Crystal  Space group  Method  Result
Ti2Nb6C4AsP3  Cm  r2SCAN+rVV10  density of states within about 0.4 eV of the Fermi level 0.288 states/eV per atom
strontium lanthanum indium telluride (Sr2LaInTe4)  No. 10  r²SCAN  elastic Debye temperature 192.0 K
intermetallic MoPtPdCu  No. 216  r²SCAN  formation energy 0.06 eV per atom
C26H12Cl4GaTe14  P21/m  HSE06+D3(BJ)  calculated band gap 0.00 eV